4H-silicon carbide (P63mc, No. 186), defect pair of a native C interstitial and a native C interstitial, 4H polytype, charge +2, Cs symmetry, local vibrational mode: the 4th highest of 4, in a phonon gap by r²SCAN (remark: its lab check passed, but had no case like this) → isotope shift of the harmonic wavenumber (¹³C in place of ¹²C at both of the defect's C) -4.1 cm-1, isotope shift of the harmonic wavenumber (¹³C in place of ¹²C at a C 1.36 Å from the defect's C) -12.0 cm-1
low quartz (silicon dioxide), defect pair of S substituting for O and B substituting for Si, charge 0, C1 symmetry, local vibrational mode: the 2nd highest of 4 by r²SCAN (remark: its lab check passed, but had no case like this) → isotope shift of the harmonic wavenumber (¹⁰B in place of ¹¹B at the defect's B) 31.7 cm-1, isotope shift of the harmonic wavenumber (¹⁸O in place of ¹⁶O at an O 1.38 Å from the defect's B) -15.6 cm-1
monoclinic InGaZnO4 (IGZO) (P2/m, No. 10), defect pair of a native O interstitial and Sn substituting for Ga, Ga and Zn ordered in rows, charge -1, Cs symmetry, local vibrational mode: the 2nd highest of 2 found about its light atoms, mainly a stretch of Sn-O by r²SCAN (remark: its lab check passed, but had no case like this; further local modes may be missing) → isotope shift of the harmonic wavenumber (¹⁸O in place of ¹⁶O at the defect's O) -17.4 cm-1
GaN (gallium(III) nitride), defect pair of a H interstitial defect and a Ga-site vacancy, charge -1, C1 but nearly Cs symmetry, local vibrational mode: the 3rd highest of 4, a bend or wag of H across its bond to N by r²SCAN → isotope shift of the harmonic wavenumber (¹⁵N in place of ¹⁴N at an N 1.03 Å from the defect's H) -3.4 cm-1
baddeleyite-type hafnia, C interstitial defect, charge +4, C1 symmetry, local vibrational mode: the 4th highest of 4, mostly of atoms other than the defect's C by r²SCAN (remark: its lab check passed, but had no case like this; the structure may be metastable in r2SCAN) → isotope shift of the harmonic wavenumber (¹³C in place of ¹²C at the defect's C) -1.5 cm-1
β-Si3N4 (P63/m), C on Si's site next to a vacancy of Si, charge -4, C1 symmetry, local vibrational mode: the highest of 2 found about its light atoms, mainly a stretch of N-C by r²SCAN (remark: the structure may be metastable in r2SCAN; further local modes may be missing) → isotope shift of the harmonic wavenumber (¹³C in place of ¹²C at the defect's C) -30.4 cm-1, isotope shift of the harmonic wavenumber (¹⁵N in place of ¹⁴N at an N 1.25 Å from the defect's C) -28.6 cm-1
Si (silicon), defect pair of a N interstitial defect and a C substitutional, charge 0, C1 symmetry, local vibrational mode: the highest of 5 by r²SCAN → isotope shift of the harmonic wavenumber (¹⁵N in place of ¹⁴N at the defect's N) -21.3 cm-1, isotope shift of the harmonic wavenumber (³⁰Si in place of ²⁸Si at a Si 1.73 Å from the defect's N) -5.7 cm-1